First-principles data

Formula & Case & Theory & Remark & ¹³⁹La Fermi contact hyperfine coupling [MHz] & Axial component T of the ¹³⁹La A-tensor (A∥ = a$_{iso}$ + 2T) [MHz] \\
\hline
hexagonal La$_{2}$O$_{3}$ & nearest-neighbor $\mathrm{Ge_{La}}$–$\mathrm{F_{O}}$ pair, charge -1, spin 1/2, on the O site with 4 La at a mean 2.39 Å, about C1 symmetry, nucleus: La with 7 O at 2.35 to 2.81 Å, 3.9 Å from the atom with the most spin & DD-PBE0 on HSE06 geometries & this charge is never the stable one; the isotropic part lacks core polarization & 16.1 & 1.94 \\